half-Heusler MgPdSb by DFT (r2SCAN) -> volumetric mass density 6.72 g/cc, energy above the convex hull of competing phases -52 meV per atom, cohesive energy Ec 3.45 eV per atom, density of states at the Fermi energy 0.40 per eV per atom
BaMg5As4 [P-3m1], temperature: 300, mass of: Ba, mass: 300.0 by Boltzmann equation in r2SCAN+rVV10, with Ba's mass set to 300 -> Tr(κph)/3 at T = 300 K from the phonon Boltzmann equation at the r2SCAN level, with one atomic species assigned a different mass 1.40 W/m-K, r2SCAN Boltzmann-transport lattice thermal conductivity κl along the best-conducting direction at 300 K after mass substitution on one element 1.63 W/m-K, smallest principal component of the lattice thermal conductivity tensor at 300 K from the Boltzmann transport equation with r²SCAN and a modified mass for one element 0.93 W/m-K, κ_lat anisotropy ratio (max/min) at 300 K from the r2SCAN phonon BTE with mass substitution on a single element 1.75, orientationally averaged lattice thermal conductivity κl at 300 K with monoisotopic elements and mass substitution on one species (Peierls–Boltzmann equation, r2SCAN) 1.42 W/m-K, average frequency-normalised phonon broadening at 300 K from Boltzmann transport in r2SCAN with a modified mass for one element 3.39 %
SnP2S6 [R3, rhombohedral] by AMSET without the carriers' screening of phonons (r2SCAN's bands fitted to HSE06's, with spin-orbit coupling) -> AMSET hole drift mobility at T = 900 K 2 cm²/(V s), AMSET-calculated p-type power factor maximized over carrier concentration at 900 K 7.4 μW/(cm K²), Seebeck coefficient calculated with AMSET at 900 K and a hole concentration of 10¹⁹ cm⁻³ 587 uV/K, figure of merit zT at 900 K and optimal hole doping, using an assumed value of κl 0.55, AMSET hole mobility along the second-best axis at 900 K 3 cm²/(V s), intrinsic hole–polar-phonon scattering rate at 900 K 489.5 per ps
Pr3TiSb5 [P63/mcm, hexagonal] by Boltzmann equation in r2SCAN (remark: without scattering by electrons; metallic, and in good metals electrons carry most of the heat; the lattice part leaves out scattering by electrons, so may be too high) -> charge-carrier thermal conductivity LσT at 300 K calculated with r²SCAN 14.00 W/m-K, κph anisotropy ratio (max/min, 300 K, r2SCAN-BTE) 1.44, κ_lat along the lowest-conductivity axis (T = 300 K, BTE, r²SCAN) 1.56 W/m-K, orientationally averaged κ_lat at 300 K from r2SCAN 1.79 W/m-K
wurtzite-derived Zn2SbN3 [Cmc21] by DFT (r2SCAN) -> shear modulus 70 GPa, Young's modulus (Y) 181 GPa
hexagonal GaTe [P63/mmc, hexagonal] by derived from AMSET without the carriers' screening of phonons (r2SCAN's bands fitted to HSE06's, with spin-orbit coupling), and from the phonons' Boltzmann equation (r2SCAN+rVV10) -> peak n-type ZT at 600 K with the lattice thermal conductivity scaled from 300 K 0.264
SrCa(O2)2 [C2] by phonons at Γ and the response to a field (r2SCAN) -> AMSET input static dielectric constant ε0 8.3, effective PO phonon energy ħω_PO 52 meV
CdSe [P3221, trigonal] by Boltzmann transport at a constant relaxation time (r2SCAN's bands fitted to HSE06's, with spin-orbit coupling) -> n-type power factor anisotropy at 600 K (best-axis peak over worst-axis value at the same doping) 1.0, p-type PF_best/PF_worst at 600 K and the optimal doping for the best axis 1.7, complexity factor Nv*K* for p-type doping of 10²¹ carriers/cm³ at 600 K 4.1